DFT results

1. N2O adsorbate on Ir(111): rev-vdW-DF2 (remark: this method missed its lab check) ΔE_ads (negative for stable adsorption) -0.56 eV, energy of formation from NH3(g), H2O(g) and H2(g) 3.83 eV
2. Sn at the Σ3 (110) twist grain boundary in bcc Mo, substituting on the most open Mo site, one solute atom per 0.84 nm²: DFT (r2SCAN) (remark: this method missed its lab check) E_seg relative to a substitutional site in bulk Mo (negative if bound) -0.06 eV
3. wurtzite BeO, Mo_Be: hybrid DFT (HSE06) (remark: a further charge may be stable) minimum stable charge q_min -4 e
4. Si0.5Ge0.5(100)-(2×1), with one H on each dimer atom, etch step (*Ge)(*Si)SiF2 + HF(g) + H2O(g) → (*Si)SiF3 + *GeH + H2O(g) (HF breaking the Si-Ge back bond, with H2O as the proton's relay; once the site has reacted with 1 HF), at a site where one Si atom starts bonded to F at 1.60, F at 1.60, Si at 2.35, Ge at 2.38 Å, 1.22 nm² cell: ωB97M-V//r2SCAN+rVV10 (remark: not checked against measurements; one random arrangement of the alloy) co-adsorption energy of both molecules before reaction (negative if bound) -0.78 eV, reaction energy from the separated reactants to the separated products -1.13 eV, energy of reaction from the isolated reactants to the adsorbed products, without desorption -1.18 eV, desorption energy of the volatile product 0.05 eV
5. gas-phase dissociative electron attachment e⁻ + Zn(NMe2)2 → Zn(NMe2) + NMe2⁻: PBE0-D3(BJ)//ωB97X-D3(BJ) (remark: not checked against measurements) thermodynamic threshold (T = 0 K) 2.41 eV
6. amorphous Ga-Zn oxide (Ga:Zn = 1:5), Zn atom (bonded to 4 O; 3.77 Å from the defect) at interstitial H (charge -1; as a hydroxyl; nearest metals Ga at 2.4 Å, Zn at 2.5 Å, Zn at 2.5 Å, Zn at 2.6 Å and Zn at 3.0 Å): DFT (r2SCAN) (remark: not checked against measurements; a learned potential made the glass; it may ionize in a larger cell; metals trap two of the electrons, and in HSE06 such forms are almost never as stable as charge +1; includes a lasting rearrangement of the glass; without the cell's charged background, about 0.2 eV higher per unit of positive charge; with the core hole its sign may differ) initial-state ΔBE(Zn 1s) vs. the Zn mean in the defect-free film -0.44 eV, initial-state zinc 1s core-electron binding energy minus that of the same atom without the defect -0.01 eV
7. antiperovskite AlSc3C, DFT-r2SCAN optimised crystal structure: PBEsol + Boltzmann transport with a constant mean free path (remark: the same calculation in r2SCAN missed its lab check; its Fermi surface is small, so slight doping could change this greatly) apparent carrier conc. n_Hall at 295 K (from magnitude of avg. R_H) 0.0677 ×10²² cm⁻³, Hall mobility at 295 K divided by the mean free path in nm 5.00 cm² V⁻¹ s⁻¹
8. GaP (gallium phosphide) in F-43m, Frank partial at the edge of a vacancy-type faulted loop, partial with b = 1/3⟨111⟩ bounding a (111) stacking fault, ξ ∥ ⟨110⟩, lowest-energy core of those found, dipole supercell with cores 17 Å apart: dielectric-dependent r2SCAN hybrid on r2SCAN geometries (remark: the same calculation in HSE06 missed its lab check) E_HOMO − E_VBM(bulk) over both dislocation cores, with bulk E_g = 2.35 eV 0.26 eV, lowest unoccupied state above the bulk valence band maximum, over both dislocation cores, for a bulk band gap of 2.35 eV 1.82 eV
9. vacant Si site near the boundary between Si3N4 and a Si(001) substrate, in Si, 9.3 Å from interface 2, site coordinated by 4 Si, E_F at the Si VBM, chemical potential referenced to Si: DFT (r2SCAN) (remark: one site in one model; not checked against measurements) formation energy of the defect with charge q = -2 5.13 eV
10. cleavage of the RuF–OH bond in gas-phase RuF(OH): CCSD(T)//ωB97X-D3(BJ) (remark: not checked against measurements) bond strength (BDE, 0 K) 4.26 eV
11. CCHCHCHCC adsorbate on Ru(0001): r2SCAN+rVV10//rev-vdW-DF2 (remark: the same calculation in rev-vdW-DF2 missed its lab check) formation energy referenced to gas-phase CH4 and H2 6.25 eV
12. RuCp2 adsorbed on α-cristobalite SiO2(101) with 4.9 F per nm², coverage 0.61 per nm², intact: RPBE-D3//r2SCAN+rVV10 (remark: not checked against measurements) binding energy to the surface (negative if bound) -0.41 eV